Computed values

We ran r2SCAN meta-GGA on a (110) thin film of NbRh2Al (thickness ≈ 8 Å, Sn substituted for the outermost Al) and found that its work function φ is 4.42 eV.

We ran DFT (PBEsol) on Ga2BP3 (010) (Cm) (film 5.4 angstroms in thickness) (remark: doubtful) and found that its work function φ is 5.55 eV.

When Co2GaGe2 (0001) (P-3m1) (film 4.7 angstroms in thickness) is calculated with WC (remark: doubtful), the work function φ is 4.86 eV.

We ran r2SCAN meta-GGA on TaAl6 (101) (I4/mmm) (film 8.4 angstroms in thickness) and found that its work function φ is 3.99 eV.

When YPdAuAg (100) (I-4m2) (film 6.2 angstroms in thickness) is calculated with MS1, the work function φ is 3.76 eV.

When a (111) thin film of VRu3 (thickness ≈ 9 Å, Zn substituted for the outermost Ru) is calculated with HSE06 hybrid DFT, the work function φ is 4.79 eV.

When a (10-10) thin film of La3IrNi2Zn3 (thickness ≈ 12 Å, indices referred to the ordered cell, Pr substituted for the outermost La) is calculated with DFT (PBEsol), the work function φ is 2.80 eV.

We ran r2SCAN+SOC on LaPdGa2Si (100) (Imm2) (film 6.3 angstroms in thickness) and found that its work function φ is 3.95 eV.

When Y2Pt2Bi (100) (P4/mbm) (film 15.8 angstroms in thickness) is calculated with r2SCAN+SOC, the work function φ is 3.29 eV.

We ran HSE06 hybrid DFT on the (100) surface of BaFe2Si2 (I4/mmm) (8.1 Å film) (remark: doubtful) and found that its work function φ is 3.26 eV.

We ran HLE17 on ScNiCu (110) (I4mm) (film 11.3 angstroms in thickness) and found that its work function φ is 3.66 eV.

We ran DFT (PBEsol) on Mg3Au2Ag2 (0001) (R-3m) (film 20.1 angstroms in thickness) (remark: doubtful) and found that its work function φ is 3.96 eV.

We ran vdW-DF-cx+SOC on a (001) thin film of Fe3Pt2 (parent-cubic {100} orientation, thickness of about 9 Å, with replacement of the outermost iron by manganese) and found that its work function φ is 4.23 eV.

When Sr2PdGa10 (101) (I4/mmm) (film 8.6 angstroms in thickness) is calculated with DFT (PBEsol), the work function φ is 4.02 eV.

When the (10-10) surface of Mg2Eu (P63/mmc) (5.4 Å film) is calculated with HSE06 hybrid DFT, the work function φ is 2.85 eV.

We ran DFT (PBEsol) on the (010) surface of Hf3Pt2PdZnIn2 (Amm2) (19.3 Å film) and found that its work function φ is 4.36 eV.

When the (110) surface of TiFe2Si (Fm-3m) (4.0 Å film) is calculated with DFT-LDA (remark: doubtful), the work function φ is 4.36 eV.

We ran r2SCAN meta-GGA on the (10-10) surface of Y2RhGa3 (P63/mmc) (9.4 Å film) and found that its work function φ is 3.06 eV.

We ran DFT (PBEsol) on MgCoGa2 (010) (P21/c) (film 7.1 angstroms in thickness) and found that its work function φ is 4.44 eV.

We ran WC on Ca2RuRhO6 (110) (C2/m) (film 11.9 angstroms in thickness) (remark: doubtful) and found that its work function φ is 4.62 eV.

When the (101) surface of V8Mo (I4/mmm) (11.3 Å film) is calculated with DFT (PBEsol), the work function φ is 3.96 eV.

When TiIn2 (100) (Cmmm) (film 6.3 angstroms in thickness) is calculated with DFT (PBEsol), the work function φ is 4.18 eV.

When NbMo (100) (P4/nmm) (film 9.0 angstroms in thickness) is calculated with HSE06 hybrid DFT, the work function φ is 4.45 eV.

When a nanosheet of CoTeS is calculated with r2SCAN-L (remark: doubtful), the work function φ is 4.42 eV.